First-principles data

r2SCAN+U+rVV10 predicts that Mn2PtI8 (C2/m) has a T_CW of -18 K.
DFT-r2SCAN predicts that rhombohedral SnZnK2F6 (#148) has an energy above the convex hull of 99 meV per atom, a cohesive energy per atom of 3.85 eV/atom, a density of 3.91 g/cm3 and a ΔE_f with SOC of -2.671 eV/atom.
DFT-r2SCAN predicts that rhombohedral K2PbB2O6 (#166) has an avg. Bader charge (K) of 0.86 e, an avg. Bader charge (Pb) of 2.32 e, an avg. Bader charge (B) of 2.41 e and an avg. Bader charge (O) of -1.48 e.
r2SCAN shifted to the HSE06 gap predicts that orthorhombic GaLaOS2 (#57) has a n_∞ of 2.43, an ε_inf of 5.90, a refractive index n (λ = 589 nm) of 2.54, a long-wavelength birefringence of 0.135, a birefringence Δn at 589 nm of 0.151 and an Abbe coefficient of 16.
DFT-r2SCAN gives Sc2AgSi2 (P4/mbm) an average interband dielectric loss factor ε″ over the 800–2500 nm band of 25.
DFT-r2SCAN gives La2PdZn3 (Pmm2) an ε_2^inter(3 eV) of 7.2 and an ε_2^inter(5 eV) of 6.2.
r2SCAN+U predicts that cubic SnPuRa2O6 (#225) has an atomic volume of 16.1 Å³/atom.
DFT-r2SCAN predicts that CsIrNbO6 (Imma) has a conduction-band effective mass of 1.20 m₀.
r2SCAN+U shifted to the HSE06 gap predicts that Na4CoO3 (Cc) has a n_∞ of 1.73, an ε_inf of 2.99, a refractive index n (λ = 589 nm) of 1.80, a long-wavelength birefringence of 0.035, a birefringence Δn at 589 nm of 0.035 and an Abbe coefficient of 13.
r2SCAN+U shifted to the HSE06 gap gives rhombohedral Ni2LiTeO6 (#146) a n_∞ of 2.21, an ε_inf of 4.88, a refractive index n (λ = 589 nm) of 2.44, a long-wavelength birefringence of 0.375, a birefringence Δn at 589 nm of 0.616 and a direct absorption onset at α = 1 μm⁻¹ of 2.40 eV.
DFT-r2SCAN gives hexagonal InAuBa (#189) a computed E_gap of 0.00 eV.
DFT-HSE06 predicts that triclinic La2Si2O7 (lanthanum pyrosilicate) (#1) has a computed E_g^dir of 6.18 eV and a computed band gap with SOC of 6.16 eV.